Calculated properties

amorphous SiO2 surface bearing 4.1 OH groups per nm², reaction O-H* + Mo(NtBu)2(NMe2)2 → O-Mo(NtBu)2(NMe2)* + HNMe2 (Mo(NtBu)2(NMe2)2 = bis(tert-butylimido)bis(dimethylamido)molybdenum) at a full inhibitor layer of acetic acid (bound by AcOH + OH* → C2H3O2* + H2O; 3.4 per nm²), less one molecule per cell,, surface cell area 1.45 nm²
functional: rev-vdW-DF2//r2SCAN+rVV10
remark: not checked against measurements; one patch of a glass that a learned potential made; the separated products may be too high; the slab has a lower form
ΔE_rxn (separated reactants → separated products): -0.75 eV

CH2NH2(a) → CHNH2(a) + H(a) on the Ru(10-11) facet
functional: rev-vdW-DF2
remark: not checked against measurements
surface reaction energy ΔE, each adsorbate in its own cell: -0.35 eV

the reaction cyclo[CH(SiCl2)CHCHCHCH]* → cyclo[CH(SiCl)CHCHCHCH]* + Cl* on Ni/Si-terminated NiSi(010) (axes b < a < c)
functional: r2SCAN+rVV10//rev-vdW-DF2
remark: not checked against measurements
surface reaction energy ΔE, each adsorbate in its own cell: -0.34 eV

elementary step Ti(C6H6)(NH3)* → Ti(C6H6)(NH2)* + H* at the N/Ti-terminated (100) surface of TiN
functional: rev-vdW-DF2
remark: this method puts whole depositions too far uphill
surface reaction energy ΔE, each adsorbate in its own cell: -0.52 eV

otherwise clean Si(001)-2×1, with its top two layers of Ge, reaction H* + H* → H2(g) (recombinative desorption) at the two atoms of one dimer (Ge-H and Ge-H), 2.36 nm² cell
functional: HSE06-D3(BJ)//r2SCAN+rVV10
remark: not checked against measurements; other bonds change too; the surface rearranged as it relaxed
overall reaction energy, products separated: 1.18 eV
reaction energy to the adsorbed products, before desorption: 1.06 eV
energy of desorption of the gaseous product: 0.11 eV

breakdown of CNCO already adsorbed on cobalt (0001) into CN* and CO*
functional: r2SCAN+rVV10//rev-vdW-DF2
remark: not checked against measurements
surface reaction energy ΔE, each adsorbate in its own cell: -1.38 eV

bare Si(111), with adatoms and rest atoms (2×2), etch step Cl2(g) → 2 Cl (each on 1 Si) (Cl2 breaking its Cl-Cl bond), 1.54 nm² supercell
functional: HSE06-D3(BJ)//r2SCAN+rVV10
remark: not checked against measurements
reaction energy relative to the separated reactants: -5.52 eV

the reaction CCCHCHCC* → CCCHCCC* + H* on Al/Ir-terminated IrAl(110)
functional: rev-vdW-DF2
remark: not checked against measurements
surface reaction energy ΔE, each adsorbate in its own cell: 0.93 eV

the reaction C2H4* + O* → CH2CH* + OH* on Rh(111)
functional: r2SCAN+rVV10//rev-vdW-DF2
remark: not checked against measurements; the slab's lower magnetic state isn't used
surface reaction energy ΔE, each adsorbate in its own cell: 0.11 eV

CH3CH* ⟶ CH3C* + H* dissociation on the mixed Ru/Si-terminated (110) facet of RuSi (CsCl type)
functional: RPBE//rev-vdW-DF2
remark: not checked against measurements
surface reaction energy ΔE, each adsorbate in its own cell: -0.08 eV

elementary step HI(ads) + O(ads) → OH(ads) + I(ads) on Mo(110)
functional: rev-vdW-DF2
remark: not checked against measurements
surface reaction energy ΔE, each adsorbate in its own cell: -1.33 eV

amorphous HfO2 surface bearing 6.7 OH groups per nm², reaction OH* + PhSH → SPh* + H2O (PhSH = benzenethiol), surface cell area 1.19 nm²
functional: optB88-vdW//r2SCAN+rVV10
remark: not checked against measurements; one patch of a glass that a learned potential made
ΔE, separated reactants → adsorbed products: -1.01 eV
ΔE_rxn (separated reactants → separated products): 0.73 eV
E(separated products) − E(separated reactants), with the surface annealed: 0.49 eV
energy required to desorb the gaseous product: 1.74 eV

AlH(CH3)2Cl(ads) → AlH(CH3)Cl(ads) + CH3(ads) on Al3Ti(110) with Al termination
functional: r2SCAN+rVV10//rev-vdW-DF2
remark: this method puts whole depositions too far uphill
surface reaction energy ΔE, each adsorbate in its own cell: 0.01 eV

TiC(100) at zero adsorbate coverage, etch step ClF3(g) → ClF (on 1 Ti) + 2 F (each on 1 Ti) (ClF3 breaking its Cl-F bond), 1.21 nm² supercell
functional: RPBE//r2SCAN+rVV10
remark: not checked against measurements
reaction energy relative to the separated reactants: -4.21 eV

amorphous InGaZnO4 with 6.9 OH groups per square nanometer, reaction O-H* + O-Zr(C5H5)(NMe2)2* → (O)2Zr(C5H5)(NMe2)* + HNMe2 (later ligand exchange; following O-H* + ZrCp(NMe2)3 → O-Zr(C5H5)(NMe2)2* + HNMe2; the grafted Zr is bonded to two O of the surface), 1.16 nm² supercell
functional: rev-vdW-DF2//r2SCAN+rVV10
remark: not checked against measurements; one patch of a glass that a learned potential made
reaction energy including product desorption, at the best site found: 0.83 eV

the reaction SiBrCl3* → SiBrCl2* + Cl* on Si-terminated C54-TiSi2(111)
functional: rev-vdW-DF2
remark: not checked against measurements
surface reaction energy ΔE, each adsorbate in its own cell: -0.80 eV